Relaxed structures from a DFT study of the reaction Ti(NMe2)4 → Ti(NMe2)3* + NMe2* (dissociative adsorption) on bare Nb(110)

They can include metastable forms and reference structures, such as a clean host or a free molecule. Learned potentials proposed many of the starting structures, and made any amorphous part.

A slab (C8H24N4Nb64Ti), relaxed in r2SCAN+rVV10 with the first 32 atoms held:
101
Lattice="11.4108 0 0 -3.8036 10.7582 0 0 0 25" pbc="T T F"
Nb 0.951 1.345 6
Nb 3.804 1.345 6
Nb 6.656 1.345 6
Nb 9.509 1.345 6
Nb 0 4.034 6
Nb 2.853 4.034 6
Nb 5.705 4.034 6
Nb 8.558 4.034 6
Nb -0.951 6.724 6
Nb 1.902 6.724 6
Nb 4.755 6.724 6
Nb 7.607 6.724 6
Nb -1.902 9.413 6
Nb 0.951 9.413 6
Nb 3.804 9.413 6
Nb 6.656 9.413 6
Nb 0 0 8.329
Nb 2.853 0 8.329
Nb 5.705 0 8.329
Nb 8.558 0 8.329
Nb -0.951 2.69 8.329
Nb 1.902 2.69 8.329
Nb 4.755 2.69 8.329
Nb 7.607 2.69 8.329
Nb -1.902 5.379 8.329
Nb 0.951 5.379 8.329
Nb 3.804 5.379 8.329
Nb 6.656 5.379 8.329
Nb -2.853 8.069 8.329
Nb 0 8.069 8.329
Nb 2.853 8.069 8.329
Nb 5.705 8.069 8.329
Nb 9.498 1.349 10.646
Nb -0.93 6.709 10.639
Nb 7.61 6.724 10.618
Nb -1.902 9.41 10.616
Nb 3.797 9.424 10.646
Nb 6.661 9.41 10.629
Nb 0.952 1.362 10.672
Nb 3.774 1.353 10.689
Nb 6.645 1.353 10.722
Nb 0.013 4.029 10.671
Nb 2.866 4.025 10.697
Nb 8.549 4.029 10.662
Nb 5.689 4.059 10.69
Nb 1.912 6.714 10.67
Nb 4.74 6.716 10.672
Nb 0.952 9.424 10.661
Nb 2.8 0.002 12.835
Nb 6.639 5.426 12.841
Nb 5.735 8.052 12.828
Nb -3.78 10.737 12.831
Nb 10.396 2.723 12.872
Nb 0.91 5.41 12.869
Nb 9.479 5.411 12.891
Nb -2.835 8.057 12.878
Nb -0.04 8.085 12.89
Nb 2.798 8.121 12.871
Nb 4.799 10.729 12.896
Nb 4.71 2.718 13.028
Nb 7.74 2.672 12.962
Nb 1.968 10.641 12.96
Nb 1.919 2.739 13.174
Nb 3.764 5.347 13.17
H 4.475 0.368 14.938
H 6.869 3.706 14.891
N 5.277 2.321 15.204
H 6.201 0.417 15.419
N 1.76 2.57 15.425
N 3.881 5.557 15.419
H 2.54 0.589 15.541
H 7.375 2.082 15.469
H 6.009 5.473 15.519
C 5.217 0.904 15.568
H -0.342 2.799 15.635
C 6.592 2.857 15.561
Ti 3.607 3.505 15.618
H 2.976 7.467 15.631
H 0.57 4.307 15.749
H 0.803 0.715 15.802
H 1.851 6.111 15.754
H 5.319 7.071 15.792
C 1.765 1.212 15.992
C 0.593 3.248 16.012
C 5.168 5.999 15.978
C 2.86 6.437 16.01
H 4.91 0.708 16.602
H 6.658 3.274 16.572
H 1.939 1.242 17.077
H 0.582 3.142 17.105
H 5.206 5.819 17.063
H 2.964 6.485 17.102
N 3.913 3.296 17.546
H 2.186 4.511 17.696
H 5.616 2.111 17.915
C 2.914 3.999 18.329
C 4.839 2.654 18.446
H 2.35 3.313 18.981
H 3.37 4.763 18.979
H 4.325 1.937 19.108
H 5.335 3.387 19.104

A slab (C8H24N4Nb64Ti), relaxed in r2SCAN+rVV10 with the first 32 atoms held:
101
Lattice="11.4108 0 0 -3.8036 10.7582 0 0 0 25" pbc="T T F"
Nb 0.951 1.345 6
Nb 3.804 1.345 6
Nb 6.656 1.345 6
Nb 9.509 1.345 6
Nb 0 4.034 6
Nb 2.853 4.034 6
Nb 5.705 4.034 6
Nb 8.558 4.034 6
Nb -0.951 6.724 6
Nb 1.902 6.724 6
Nb 4.755 6.724 6
Nb 7.607 6.724 6
Nb -1.902 9.413 6
Nb 0.951 9.413 6
Nb 3.804 9.413 6
Nb 6.656 9.413 6
Nb 0 0 8.329
Nb 2.853 0 8.329
Nb 5.705 0 8.329
Nb 8.558 0 8.329
Nb -0.951 2.69 8.329
Nb 1.902 2.69 8.329
Nb 4.755 2.69 8.329
Nb 7.607 2.69 8.329
Nb -1.902 5.379 8.329
Nb 0.951 5.379 8.329
Nb 3.804 5.379 8.329
Nb 6.656 5.379 8.329
Nb -2.853 8.069 8.329
Nb 0 8.069 8.329
Nb 2.853 8.069 8.329
Nb 5.705 8.069 8.329
Nb 9.498 1.347 10.644
Nb -0.934 6.714 10.643
Nb 7.606 6.722 10.62
Nb -1.902 9.413 10.623
Nb 3.8 9.423 10.642
Nb 6.66 9.408 10.629
Nb 0.956 1.358 10.677
Nb 3.781 1.356 10.688
Nb 6.644 1.355 10.712
Nb 0.018 4.027 10.674
Nb 2.867 4.024 10.702
Nb 5.686 4.048 10.697
Nb 8.549 4.033 10.657
Nb 1.912 6.714 10.673
Nb 4.739 6.711 10.676
Nb 0.949 9.426 10.653
Nb 2.837 0.001 12.836
Nb 6.63 5.403 12.827
Nb 5.717 8.052 12.827
Nb -3.795 10.738 12.828
Nb 10.395 2.723 12.863
Nb 0.901 5.42 12.868
Nb 9.472 5.412 12.889
Nb -2.838 8.054 12.878
Nb -0.048 8.1 12.897
Nb 2.793 8.132 12.864
Nb 1.977 10.657 12.924
Nb 4.808 10.725 12.907
Nb 7.733 2.652 12.951
Nb 4.737 2.681 13.08
Nb 1.953 2.746 13.165
Nb 3.741 5.337 13.18
H 7.38 2.154 15.181
H 6.795 3.861 15.231
H 2.334 0.528 15.32
N 5.271 2.368 15.286
N 1.734 2.572 15.409
N 3.779 5.587 15.423
H 5.975 0.372 15.492
H -0.368 2.808 15.59
C 6.612 2.849 15.608
H 0.542 4.319 15.611
H 5.906 5.701 15.567
H 5.071 7.255 15.607
H 4.223 0.56 15.678
H 0.638 0.786 15.714
Ti 3.577 3.527 15.653
H 1.702 5.937 15.724
H 2.707 7.375 15.834
C 5.177 1.033 15.89
C 1.651 1.18 15.876
C 0.563 3.282 15.946
C 5.009 6.207 15.937
C 2.668 6.301 16.074
H 6.826 2.839 16.684
H 1.897 1.075 16.941
H 5.315 1.079 16.98
H 0.531 3.269 17.043
H 5.03 6.205 17.034
H 2.722 6.185 17.167
N 3.616 3.41 17.624
H 5.573 4.22 17.562
H 1.775 2.589 18.25
C 4.837 3.851 18.274
C 2.712 2.958 18.656
H 5.307 3.031 18.842
H 4.641 4.663 18.992
H 3.16 2.145 19.25
H 2.472 3.769 19.362

A slab (C8H24N4Nb64Ti), relaxed in r2SCAN+rVV10 with the first 32 atoms held:
101
Lattice="11.4108 0 0 -3.8036 10.7582 0 0 0 25" pbc="T T F"
Nb 0.951 1.345 6
Nb 3.804 1.345 6
Nb 6.656 1.345 6
Nb 9.509 1.345 6
Nb 0 4.034 6
Nb 2.853 4.034 6
Nb 5.705 4.034 6
Nb 8.558 4.034 6
Nb -0.951 6.724 6
Nb 1.902 6.724 6
Nb 4.755 6.724 6
Nb 7.607 6.724 6
Nb -1.902 9.413 6
Nb 0.951 9.413 6
Nb 3.804 9.413 6
Nb 6.656 9.413 6
Nb 0 0 8.329
Nb 2.853 0 8.329
Nb 5.705 0 8.329
Nb 8.558 0 8.329
Nb -0.951 2.69 8.329
Nb 1.902 2.69 8.329
Nb 4.755 2.69 8.329
Nb 7.607 2.69 8.329
Nb -1.902 5.379 8.329
Nb 0.951 5.379 8.329
Nb 3.804 5.379 8.329
Nb 6.656 5.379 8.329
Nb -2.853 8.069 8.329
Nb 0 8.069 8.329
Nb 2.853 8.069 8.329
Nb 5.705 8.069 8.329
Nb 0.949 1.36 10.649
Nb 0.008 4.039 10.646
Nb -0.926 6.716 10.636
Nb 7.595 6.708 10.641
Nb -1.914 9.4 10.611
Nb 3.799 9.415 10.636
Nb 6.636 9.421 10.637
Nb 3.818 1.343 10.682
Nb 6.642 1.345 10.689
Nb 9.482 1.368 10.662
Nb 2.865 4.018 10.698
Nb 8.542 4.024 10.704
Nb 5.705 4.054 10.682
Nb 1.921 6.707 10.677
Nb 4.743 6.709 10.682
Nb 0.976 9.406 10.657
Nb 6.625 5.428 12.849
Nb 5.71 8.056 12.841
Nb -0.991 10.69 12.803
Nb 8.567 0.003 12.879
Nb -0.901 2.652 12.865
Nb 1.845 2.738 12.893
Nb -1.834 5.371 12.875
Nb 0.927 5.403 12.896
Nb -0.026 8.07 12.884
Nb 2.821 8.098 12.87
Nb 8.535 8.101 12.858
Nb 7.606 10.742 12.88
Nb 4.74 2.646 13.024
Nb 2.003 10.677 12.969
Nb 7.561 2.706 13.148
Nb 3.877 5.348 13.253
H 7.802 5.652 14.86
H 9.329 4.72 15.129
H 0.811 10.626 15.068
H 2.574 0.925 15.182
N 4.424 1.986 15.183
H 2.433 2.718 15.154
H 6.154 0.776 15.31
N 7.558 3.542 15.281
C 8.256 4.812 15.436
Ti 5.454 3.744 15.525
N 4.255 5.485 15.46
C 5.089 0.747 15.576
C 3.018 1.87 15.552
H 5.942 6.789 15.56
H 4.381 7.603 15.644
H 2.374 4.562 15.846
H 9.29 2.528 15.979
C 4.925 6.7 15.96
H 7.811 1.575 16.058
C 8.214 2.579 16.191
C 3.004 5.361 16.236
H 2.424 6.29 16.167
H 8.294 5.162 16.478
H 5.021 0.523 16.647
H 2.845 1.883 16.637
H 4.968 6.706 17.056
H 8.072 2.873 17.238
H 3.223 5.155 17.292
N 5.389 3.477 17.467
H 6.548 5.248 17.478
H 4.26 1.775 17.976
C 6.103 4.525 18.168
C 4.826 2.577 18.441
H 6.921 4.123 18.787
H 5.442 5.094 18.84
H 5.61 2.113 19.062
H 4.149 3.103 19.133

A slab (C8H24N4Nb64Ti), relaxed in r2SCAN+rVV10 with the first 32 atoms held:
101
Lattice="11.4108 0 0 -3.8036 10.7582 0 0 0 25" pbc="T T F"
Nb 0.951 1.345 6
Nb 3.804 1.345 6
Nb 6.656 1.345 6
Nb 9.509 1.345 6
Nb 0 4.034 6
Nb 2.853 4.034 6
Nb 5.705 4.034 6
Nb 8.558 4.034 6
Nb -0.951 6.724 6
Nb 1.902 6.724 6
Nb 4.754 6.724 6
Nb 7.607 6.724 6
Nb -1.902 9.413 6
Nb 0.951 9.413 6
Nb 3.804 9.413 6
Nb 6.656 9.413 6
Nb 0 0 8.329
Nb 2.853 0 8.329
Nb 5.705 0 8.329
Nb 8.558 0 8.329
Nb -0.951 2.69 8.329
Nb 1.902 2.69 8.329
Nb 4.754 2.69 8.329
Nb 7.607 2.69 8.329
Nb -1.902 5.379 8.329
Nb 0.951 5.379 8.329
Nb 3.804 5.379 8.329
Nb 6.656 5.379 8.329
Nb -2.853 8.069 8.329
Nb 0 8.069 8.329
Nb 2.853 8.069 8.329
Nb 5.705 8.069 8.329
Nb 9.498 1.348 10.646
Nb -0.93 6.71 10.639
Nb 7.61 6.725 10.618
Nb -1.901 9.412 10.619
Nb 3.797 9.423 10.645
Nb 6.661 9.411 10.63
Nb 0.954 1.36 10.673
Nb 3.775 1.352 10.688
Nb 6.646 1.353 10.72
Nb 0.013 4.029 10.67
Nb 2.865 4.025 10.696
Nb 8.549 4.03 10.66
Nb 5.689 4.059 10.688
Nb 1.912 6.713 10.67
Nb 4.74 6.716 10.672
Nb 0.953 9.424 10.66
Nb 2.802 0.001 12.842
Nb 6.638 5.428 12.838
Nb 5.734 8.055 12.831
Nb -3.78 10.736 12.831
Nb 10.393 2.723 12.871
Nb 0.912 5.407 12.868
Nb 9.48 5.412 12.888
Nb -2.834 8.056 12.88
Nb -0.038 8.087 12.889
Nb 2.801 8.119 12.871
Nb 4.793 10.731 12.891
Nb 4.711 2.72 13.025
Nb 7.737 2.672 12.962
Nb 1.963 10.64 12.959
Nb 1.918 2.737 13.171
Nb 3.763 5.347 13.173
H 4.487 0.359 14.9
H 6.86 3.706 14.903
N 5.271 2.318 15.2
N 1.758 2.563 15.422
N 3.878 5.551 15.424
H 6.189 0.418 15.466
H 2.534 0.58 15.53
H 7.369 2.075 15.456
H 6.006 5.47 15.526
C 5.2 0.902 15.563
H -0.344 2.796 15.631
C 6.587 2.849 15.561
Ti 3.604 3.5 15.617
H 2.969 7.459 15.639
H 0.57 4.302 15.748
H 0.798 0.71 15.801
H 1.846 6.101 15.756
H 5.313 7.065 15.803
C 1.762 1.205 15.986
C 0.592 3.242 16.009
C 5.164 5.992 15.986
C 2.855 6.428 16.016
H 4.833 0.707 16.577
H 6.655 3.251 16.578
H 1.943 1.231 17.071
H 0.58 3.134 17.102
H 5.201 5.809 17.07
H 2.956 6.472 17.108
N 3.914 3.277 17.543
H 2.191 4.499 17.694
H 5.607 2.078 17.911
C 2.917 3.983 18.326
C 4.833 2.625 18.443
H 2.349 3.298 18.976
H 3.375 4.744 18.979
H 4.313 1.909 19.1
H 5.333 3.35 19.105

A slab (C8H24N4Nb64Ti), relaxed in r2SCAN+rVV10 with the first 32 atoms held:
101
Lattice="11.4108 0 0 -3.8036 10.7582 0 0 0 25" pbc="T T F"
Nb 0.951 1.345 6
Nb 3.804 1.345 6
Nb 6.656 1.345 6
Nb 9.509 1.345 6
Nb 0 4.034 6
Nb 2.853 4.034 6
Nb 5.705 4.034 6
Nb 8.558 4.034 6
Nb -0.951 6.724 6
Nb 1.902 6.724 6
Nb 4.755 6.724 6
Nb 7.607 6.724 6
Nb -1.902 9.413 6
Nb 0.951 9.413 6
Nb 3.804 9.413 6
Nb 6.656 9.413 6
Nb 0 0 8.329
Nb 2.853 0 8.329
Nb 5.705 0 8.329
Nb 8.558 0 8.329
Nb -0.951 2.69 8.329
Nb 1.902 2.69 8.329
Nb 4.755 2.69 8.329
Nb 7.607 2.69 8.329
Nb -1.902 5.379 8.329
Nb 0.951 5.379 8.329
Nb 3.804 5.379 8.329
Nb 6.656 5.379 8.329
Nb -2.853 8.069 8.329
Nb 0 8.069 8.329
Nb 2.853 8.069 8.329
Nb 5.705 8.069 8.329
Nb 9.48 1.359 10.647
Nb -0.004 4.032 10.638
Nb -0.936 6.718 10.642
Nb -1.884 9.417 10.605
Nb 0.966 9.405 10.647
Nb 3.794 9.403 10.65
Nb 6.636 9.413 10.631
Nb 0.945 1.353 10.662
Nb 3.826 1.367 10.701
Nb 6.638 1.362 10.67
Nb 2.841 4.037 10.683
Nb 5.674 4.037 10.664
Nb 8.541 4.045 10.663
Nb 1.924 6.704 10.682
Nb 4.753 6.711 10.697
Nb 7.614 6.708 10.675
Nb 11.319 0.034 12.839
Nb -2.764 8.111 12.804
Nb 5.664 8.098 12.843
Nb 7.555 2.703 12.9
Nb 10.457 2.687 12.901
Nb 1.813 2.766 12.873
Nb -1.83 5.355 12.925
Nb 0.879 5.387 12.886
Nb -0.021 8.099 12.883
Nb 2.838 8.073 12.913
Nb 1.918 10.711 12.922
Nb 4.768 10.714 12.881
Nb 6.71 5.35 13.005
Nb -0.905 10.698 12.967
Nb 4.783 2.695 13.085
Nb 3.767 5.341 13.197
N 4.175 1.04 14.567
H 1.973 0.603 14.664
H 2.494 2.367 14.869
C 2.826 1.308 15.028
N 7.111 5.841 15.197
H 5.897 7.589 15.176
H 5.936 0.08 15.318
H 7.65 7.895 15.347
Ti 5.606 4.435 15.377
H 9.203 6.13 15.428
H 3.889 7.617 15.405
N 3.847 5.498 15.502
H 8.647 4.434 15.576
C 6.829 7.207 15.619
C 4.939 0.402 15.66
C 8.393 5.469 15.803
H 7.65 1.802 15.964
H 2.126 4.326 15.982
C 3.493 6.814 16.039
H 0.611 10.278 16.04
H 2.727 1.17 16.112
H 2.403 6.931 16.078
H 3.659 3.506 16.242
C 3.158 4.488 16.319
H 5.111 1.132 16.457
N 6.396 3.294 16.711
H 6.704 7.286 16.713
C 7.411 2.294 16.911
H 8.376 5.596 16.897
H 3.892 6.96 17.056
H 8.34 2.738 17.305
H 3.151 4.773 17.379
H 7.096 1.521 17.63
H 5.478 4.917 17.705
C 6.064 4.004 17.927
H 6.962 4.343 18.465
H 5.452 3.412 18.625

A slab (C8H24N4Nb64Ti), relaxed in r2SCAN+rVV10 with the first 32 atoms held:
101
Lattice="11.4108 0 0 -3.8036 10.7582 0 0 0 25" pbc="T T F"
Nb 0.951 1.345 6
Nb 3.804 1.345 6
Nb 6.656 1.345 6
Nb 9.509 1.345 6
Nb 0 4.034 6
Nb 2.853 4.034 6
Nb 5.705 4.034 6
Nb 8.558 4.034 6
Nb -0.951 6.724 6
Nb 1.902 6.724 6
Nb 4.755 6.724 6
Nb 7.607 6.724 6
Nb -1.902 9.413 6
Nb 0.951 9.413 6
Nb 3.804 9.413 6
Nb 6.656 9.413 6
Nb 0 0 8.329
Nb 2.853 0 8.329
Nb 5.705 0 8.329
Nb 8.558 0 8.329
Nb -0.951 2.69 8.329
Nb 1.902 2.69 8.329
Nb 4.755 2.69 8.329
Nb 7.607 2.69 8.329
Nb -1.902 5.379 8.329
Nb 0.951 5.379 8.329
Nb 3.804 5.379 8.329
Nb 6.656 5.379 8.329
Nb -2.853 8.069 8.329
Nb 0 8.069 8.329
Nb 2.853 8.069 8.329
Nb 5.705 8.069 8.329
Nb 9.48 1.359 10.65
Nb -0.009 4.032 10.639
Nb -0.941 6.719 10.637
Nb -1.881 9.428 10.608
Nb 0.962 9.399 10.638
Nb 6.636 9.414 10.632
Nb 0.952 1.357 10.655
Nb 3.837 1.363 10.715
Nb 6.637 1.354 10.68
Nb 2.85 4.036 10.688
Nb 5.674 4.033 10.668
Nb 8.531 4.046 10.665
Nb 1.921 6.702 10.679
Nb 4.755 6.714 10.694
Nb 7.606 6.711 10.672
Nb 3.795 9.401 10.652
Nb 11.348 0.036 12.833
Nb 1.822 2.77 12.829
Nb -2.777 8.123 12.787
Nb 7.548 2.707 12.893
Nb 10.449 2.691 12.899
Nb -1.838 5.357 12.916
Nb 0.865 5.391 12.89
Nb -0.019 8.098 12.868
Nb 2.837 8.063 12.908
Nb 5.658 8.099 12.862
Nb 4.792 10.706 12.875
Nb 6.686 5.364 13.01
Nb -0.91 10.706 12.968
Nb 1.906 10.694 12.958
Nb 4.78 2.679 13.123
Nb 3.759 5.355 13.192
N 4.335 0.976 14.615
H 2.161 1.142 14.665
H 6.329 0.345 15.143
N 7.044 5.886 15.198
H 5.756 7.578 15.186
C 3.052 0.874 15.313
Ti 5.587 4.433 15.388
H 9.12 6.273 15.43
H 7.496 7.959 15.356
H 8.649 4.55 15.544
N 3.789 5.432 15.485
H 3.772 7.55 15.536
C 5.316 0.445 15.582
C 6.706 7.237 15.628
H -0.927 10.617 15.704
H 2.112 4.146 15.824
C 8.346 5.567 15.794
H 7.869 2.025 16.014
H 1.198 10.225 15.965
H 3.673 3.389 16.055
C 3.387 6.697 16.106
H 2.295 6.782 16.127
H 2.97 1.573 16.153
C 3.125 4.338 16.207
H 5.439 1.158 16.403
N 6.436 3.358 16.744
H 6.576 7.306 16.721
H 8.324 5.665 16.89
C 7.543 2.463 16.961
H 3.761 6.778 17.139
H 3.075 4.538 17.286
H 8.403 2.99 17.402
H 7.285 1.641 17.649
H 5.345 4.88 17.721
C 6.016 4.03 17.954
H 6.867 4.457 18.506
H 5.455 3.38 18.643

A slab (C8H24N4Nb64Ti), relaxed in r2SCAN+rVV10 with the first 32 atoms held:
101
Lattice="11.4108 0 0 -3.8036 10.7582 0 0 0 25" pbc="T T F"
Nb 0.951 1.345 6
Nb 3.804 1.345 6
Nb 6.656 1.345 6
Nb 9.509 1.345 6
Nb 0 4.034 6
Nb 2.853 4.034 6
Nb 5.705 4.034 6
Nb 8.558 4.034 6
Nb -0.951 6.724 6
Nb 1.902 6.724 6
Nb 4.755 6.724 6
Nb 7.607 6.724 6
Nb -1.902 9.413 6
Nb 0.951 9.413 6
Nb 3.804 9.413 6
Nb 6.656 9.413 6
Nb 0 0 8.329
Nb 2.853 0 8.329
Nb 5.705 0 8.329
Nb 8.558 0 8.329
Nb -0.951 2.69 8.329
Nb 1.902 2.69 8.329
Nb 4.755 2.69 8.329
Nb 7.607 2.69 8.329
Nb -1.902 5.379 8.329
Nb 0.951 5.379 8.329
Nb 3.804 5.379 8.329
Nb 6.656 5.379 8.329
Nb -2.853 8.069 8.329
Nb 0 8.069 8.329
Nb 2.853 8.069 8.329
Nb 5.705 8.069 8.329
Nb 0.947 1.346 10.623
Nb 0.01 4.034 10.639
Nb -0.953 6.737 10.638
Nb 7.602 6.718 10.641
Nb -1.912 9.422 10.631
Nb 6.65 9.414 10.63
Nb 9.504 1.344 10.676
Nb 3.797 1.352 10.662
Nb 6.642 1.356 10.67
Nb 2.878 4.027 10.692
Nb 5.723 4.011 10.684
Nb 8.574 4.025 10.66
Nb 1.91 6.729 10.708
Nb 4.754 6.701 10.694
Nb 0.953 9.424 10.662
Nb 3.794 9.432 10.667
Nb 5.688 0.064 12.841
Nb 1.902 2.685 12.836
Nb 9.505 5.37 12.836
Nb 5.742 8.056 12.848
Nb 2.807 0.036 12.874
Nb -0.82 2.667 12.916
Nb 6.649 5.293 12.889
Nb 0.853 5.435 12.863
Nb 8.509 8.068 12.877
Nb -0.087 8.155 12.874
Nb -3.768 10.731 12.901
Nb 4.806 10.698 12.857
Nb 2.791 8.108 13.039
Nb 7.749 2.653 13.093
Nb 3.828 5.353 13.065
Nb 4.775 2.708 13.172
N 2.873 6.621 14.7
H 4.159 8.361 14.82
H 1.136 5.425 15.116
N 8.089 2.744 15.342
Ti 6.408 3.952 15.356
H 5.298 0.671 15.543
N 4.758 2.722 15.459
H 9.297 4.489 15.486
C 3.763 7.507 15.457
H 7.288 0.8 15.628
H 10.2 2.947 15.562
C 1.771 6.209 15.572
H 3.908 4.624 15.833
H 4.66 6.993 15.823
H 9.019 0.946 15.945
H 2.747 3.293 15.858
C 9.262 3.462 15.857
H 1.125 7.052 15.85
C 8.05 1.455 16.05
H 7.335 7.106 15.96
H 3.652 1.026 16.055
C 4.684 1.397 16.08
C 3.772 3.579 16.134
H 3.24 8.005 16.283
H 2.148 5.743 16.494
N 6.714 5.265 16.712
C 7.214 6.6 16.92
H 9.253 3.497 16.957
H 5.017 1.424 17.131
H 7.854 1.586 17.126
H 3.867 3.511 17.228
H 8.191 6.588 17.428
H 6.53 7.194 17.547
H 6.219 3.503 17.769
C 6.506 4.552 17.956
H 7.419 4.523 18.57
H 5.701 4.992 18.566

A slab (C8H24N4Nb64Ti), relaxed in r2SCAN+rVV10 with the first 32 atoms held:
101
Lattice="11.4108 0 0 -3.8036 10.7582 0 0 0 25" pbc="T T F"
Nb 0.951 1.345 6
Nb 3.804 1.345 6
Nb 6.656 1.345 6
Nb 9.509 1.345 6
Nb 0 4.034 6
Nb 2.853 4.034 6
Nb 5.705 4.034 6
Nb 8.558 4.034 6
Nb -0.951 6.724 6
Nb 1.902 6.724 6
Nb 4.754 6.724 6
Nb 7.607 6.724 6
Nb -1.902 9.413 6
Nb 0.951 9.413 6
Nb 3.804 9.413 6
Nb 6.656 9.413 6
Nb 0 0 8.329
Nb 2.853 0 8.329
Nb 5.705 0 8.329
Nb 8.558 0 8.329
Nb -0.951 2.69 8.329
Nb 1.902 2.69 8.329
Nb 4.754 2.69 8.329
Nb 7.607 2.69 8.329
Nb -1.902 5.379 8.329
Nb 0.951 5.379 8.329
Nb 3.804 5.379 8.329
Nb 6.656 5.379 8.329
Nb -2.853 8.069 8.329
Nb 0 8.069 8.329
Nb 2.853 8.069 8.329
Nb 5.705 8.069 8.329
Nb -0.001 4.029 10.646
Nb 2.86 4.018 10.642
Nb -0.952 6.738 10.628
Nb 1.906 6.725 10.648
Nb 7.596 6.726 10.621
Nb 6.64 9.417 10.649
Nb 0.952 1.336 10.693
Nb 3.812 1.312 10.668
Nb 6.669 1.33 10.672
Nb 9.505 1.346 10.673
Nb 5.723 4.03 10.651
Nb 8.545 4.032 10.668
Nb 4.756 6.72 10.653
Nb -1.905 9.443 10.692
Nb 0.954 9.428 10.673
Nb 3.793 9.413 10.668
Nb -1.915 5.415 12.807
Nb 0.046 8.092 12.815
Nb 4.762 2.596 12.856
Nb 1.833 2.742 12.867
Nb 10.433 2.7 12.859
Nb 0.956 5.374 12.886
Nb 3.758 5.372 12.899
Nb 6.595 5.395 12.904
Nb -2.841 8.046 12.851
Nb 2.915 8.001 12.893
Nb 5.731 8.047 12.886
Nb 4.763 10.729 12.866
Nb -3.794 10.728 13.016
Nb 2.838 0.033 13.139
Nb 7.575 2.694 13.103
Nb 1.959 10.74 13.155
N -2.458 10.699 14.829
H -2.312 8.577 15.125
H 1.229 2.046 15.209
H 6.409 4.918 15.346
Ti 5.695 2.036 15.354
N 7.473 3.073 15.358
N 1.949 10.739 15.448
H 8.176 5.064 15.613
C 1.18 1.084 15.739
C -2.558 9.502 15.676
H 4.04 10.421 15.655
H -0.149 10.712 15.681
H 8.816 1.492 15.81
H 3.043 4.054 15.837
C 7.286 4.452 15.823
H 9.509 3.111 15.941
H 0.639 9.135 15.913
H 3.043 9.012 16.007
C 8.6 2.514 16.119
H 7.847 9.392 16.098
C 3.098 10.105 16.107
C 0.736 10.215 16.087
H 0.203 1.052 16.246
H 1.965 1.095 16.51
H -1.841 9.541 16.51
N 4.542 2.849 16.635
C 3.473 3.797 16.808
H 7.096 4.489 16.907
H 8.398 2.532 17.202
H 3.123 10.341 17.184
H 0.752 10.386 17.175
H 3.831 4.723 17.283
H 2.671 3.392 17.446
H 5.967 1.741 17.74
C 5.111 2.423 17.899
H 4.389 1.872 18.519
H 5.491 3.27 18.491
